With DFT (r2SCAN), we obtain for GaAlAs2 (P2/m) a volume of 23.5 Å³/atom. With hybrid DFT (HSE06), we obtain for YRh2GeAs (I4mm) a volume of 17.1 Å³/atom. Calculations on Pb2Sn2Se2TeS (Cm) (+0.8% uniaxial strain along [010]) with PET-OMAD-S (machine-learned potential) yield a volume of 27.9 Å³/atom. With PET-MAD-S 1.6 (machine-learned potential), we obtain for Sc2Te (P6_3/mmc) a volume of 26.4 Å³/atom. With PET-OMat-S+D3(BJ) (machine-learned potential), we obtain for AgCuAl2Se4 (I-42m) a volume of 22.7 Å³/atom. With hybrid DFT (HSE06), we obtain for cadmium diarsenide (CdAs2) (I4_122) (-3% biaxial strain in the (110) plane) a volume of 24.4 Å³/atom. Calculations on BaPdCuGa (R3m) (+1.5% biaxial strain in the (0001) plane) with DFT (PBEsol) yield a volume of 23.1 Å³/atom. With DFT (PBEsol), we obtain for Zn2GeSiSbP3 (P1) a volume of 21.0 Å³/atom. Calculations on Ni3Co4Ge2 (P-3m1) with hybrid DFT (HSE06) (remark: doubtful) yield a volume of 11.8 Å³/atom. Calculations on AgCuCdSnSe4 (I-4) with DFT (PBEsol) yield a volume of 25.5 Å³/atom. Calculations on rhombohedral nickel carbide (+1% uniaxial strain along [11-20]) with BEEF-vdW yield a volume of 10.1 Å³/atom. Calculations on Rh3Zn2Sb (P-3m1) (+1% uniaxial strain along [11-20]) with DFT (r2SCAN) yield a volume of 14.5 Å³/atom. With DFT-LDA, we obtain for ZrRhNiZn (F-43m) a volume of 14.1 Å³/atom. With DFT (PBEsol), we obtain for WMoN2 (P3m1) a volume of 11.5 Å³/atom. With DFT-LDA, we obtain for ScAu5Si (P4/mmm) a volume of 17.3 Å³/atom. Calculations on KAuCdS2 (P2/c) with MACE-MPA-0 (machine-learned potential) (remark: doubtful: it relaxed to a cell whose proportions differ from the given one's by over 8%) yield a volume of 28.0 Å³/atom.